Calculated properties

| Crystal | Space group | System | Functional | Remark | Result |
|---|---|---|---|---|---|
| monoclinic silver(I) carbonate | - | uniaxial strain ε = +2% along [001] | GGA-PBEsol | doubtful: it relaxed to a cell whose proportions differ from the given one's by over 8% | electron effective mass 0.79 electron masses |
| Fe7Pd | I4/mmm, no. 139 | - | SevenNet-0 (machine-learned potential) | without LO-TO splitting | highest zone-center phonon 243 cm⁻¹ |
| MnRhTe | F-43m | - | GGA-PBEsol | - | elastic Debye temperature 231.6 K |
| InAl2N2Sb | Cm, no. 8 | - | PET-OMAD-S (machine-learned potential) | without LO-TO splitting | highest zone-center phonon 815 cm⁻¹ |
| SrYF5 | Immm | - | HSE06+BSE | - | binding energy of the lowest direct exciton 1.662 eV; energy of the lowest bright exciton 7.035 eV; refractive index at 589 nm with excitons 1.459 |
| MoNi9Bi2 | P4/mmm, no. 123 | - | GGA-PBEsol | - | formation energy 0.08 eV per atom |
| Ag7Ge | Fm-3m | - | vdW-DF2 | - | density of states within about 0.2 eV of the Fermi level 0.277 states/eV per atom |
| Ca2ZrSnO6 | Pm, no. 6 | - | r²SCAN | - | electron effective mass 0.37 electron masses |
| MoReGaC | P-3m1, no. 164 | lattice parameters set to MoMnGaC values | r²SCAN | - | density of states within about 0.2 eV of the Fermi level 0.718 states/eV per atom |
| InSbSSe2 | P3m1 | +0.5% uniaxial strain along [11-20] | r2SCAN+D3(BJ) | - | hole mass (harmonic mean over directions) 0.525 m_e; median energy of the optical transitions 3.440 eV; energy relative to the unstrained cell 0.110 meV/atom; uniaxial stress, positive in tension 0.294 GPa |
| CdHgZn4O6 | P3m1, no. 156 | - | GGA-PBEsol | - | lattice constant a 3.311 Å; lattice constant c 16.83 Å; density 6.966 g/cm³; mean distance to the nearest neighbour 2.011 Å |
| Ti2W2Co2NiPt | Cmmm, no. 65 | under biaxial strain of +0.5% in the (001) plane | r²SCAN | - | calculated band gap 0.00 eV |